First-principles data

CeAcBeN3 in P21/m
functional: r2SCAN shifted to the HSE06 gap
calculated absorption onset energy minus bandgap: 0.39 eV
direct absorption onset at α = 10 μm⁻¹: 2.38 eV
absorption coefficient at 589 nm from direct transitions: 2.7 per μm
limiting efficiency of a 0.5-micrometre-thick solar cell based on the direct absorption spectrum: 19.4 %